Calculated properties

With r2SCAN+rVV10, we obtain for monoclinic MnSb$_{4}$Se$_{7}$ (Cm, No. 8) a hole mass (along b) of 0.26 m_e, a hole mass (at 4° from a) of 0.32 m_e and a hole mass (at 4° from the normal to the ab plane) of 3.7 m_e. With r2SCAN+rVV10, we obtain for orthorhombic Bi$_{3}$SbS$_{6}$ (Cmc2$_{1}$, No. 36) a hole mass (along b) of 0.70 m_e, a hole mass (along c) of 1.9 m_e and a hole mass (along a) of 3.0 m_e. With r2SCAN+rVV10, we obtain for tetragonal Cs$_{5}$HI$_{4}$ (I4, No. 79) a hole mass (along c) of 2.6 m_e. With r2SCAN+rVV10, we obtain for Eu2SeAt2 (R-3m) a hole mass (in the ab plane) of 3.7 m_e and a hole mass (along c) of 24 m_e. With r2SCAN+rVV10, we obtain for trigonal MnAgNaTe$_{2}$ (P3m1, No. 156) a hole mass (in the ab plane) of 0.44 m_e and a hole mass (along c) of 4.0 m_e. With DFT-r2SCAN, we obtain for trigonal V$_{2}$TbK$_{2}$RbO$_{8}$ (P$\bar{3}$m1, No. 164) a hole mass (in the ab plane) of 3.6 m_e and a hole mass (along c) of 3.7 m_e. With DFT-r2SCAN, we obtain for monoclinic SrLiC$_{3}$O$_{3}$N$_{3}$ (C2/c, No. 15) a hole mass (at 5° from c) of 3.3 m_e, a hole mass (along b) of 9.3 m_e and a hole mass (at 5° from the normal to the bc plane) of 11 m_e. With DFT-r2SCAN, we obtain for triclinic K$_{2}$TlHF$_{6}$ (P$\bar{1}$, No. 2) a hole mass (at 4° from [1−10]) of 3.0 m_e, a hole mass (at 29° from the normal to the bc plane) of 5.5 m_e and a hole mass (at 4° from the normal to the ab plane) of 45 m_e. With r2SCAN+rVV10, we obtain for BaGdCuTeSe2 (Cmcm) a hole mass (along a) of 0.27 m_e, a hole mass (along c) of 0.98 m_e and a hole mass (along b) of 2.7 m_e. Calculations on K2PbZn2Se4 (C2/m) with r2SCAN+rVV10 yield a hole mass (along b) of 0.46 m_e, a hole mass (along c) of 0.75 m_e and a hole mass (normal to the bc plane) of 13 m_e. With DFT-r2SCAN, we obtain for tetragonal yttrium tantalate (I4$_{1}$/a, No. 88) a hole mass (in the ab plane) of 2.4 m_e and a hole mass (along c) of 4.1 m_e. Calculations on Ag2VO2(AsO4) (P-1) with DFT-r2SCAN yield a hole mass (at 23° from the normal to the bc plane) of 3.6 m_e, a hole mass (at 32° from b) of 4.4 m_e and a hole mass (at 42° from c) of 14 m_e. Calculations on RbLiSeO4 (P63) with DFT-r2SCAN yield a hole mass (in the ab plane) of 23 m_e and a hole mass (along c) of 3.1 m_e. With r2SCAN+rVV10, we obtain for triclinic C$_{3}$H$_{12}$B$_{5}$NO$_{10}$ (P$\bar{1}$, No. 2) a hole mass (at 9° from c) of 6.7 m_e, a hole mass (at 18° from the normal to the bc plane) of 13 m_e and a hole mass (at 22° from [110]) of 28 m_e. With r2SCAN+rVV10, we obtain for trigonal PuRbCsBr$_{6}$ (P$\bar{3}$1c, No. 163) a hole mass (in the ab plane) of 7.6 m_e and a hole mass (along c) of 1.9 m_e. Calculations on monoclinic CuN$_{2}$F$_{2}$ (C2/m, No. 12) with r2SCAN+rVV10 yield a hole mass (along a) of 4.2 m_e and a hole mass (along b) of 18 m_e.